Calculated properties

Ag at a (10-12)[1-210] STGB in hcp Ru, sitting substitutionally on Ru positions, solute excess counted as 1.46 solute atoms per nm² / DFT-r2SCAN / shortest Ag-Ru distance: 2.61 Å / Bader charge of the Ag solute: -0.07 e / expansion normal to the boundary, relative to the clean one: 0.04 Å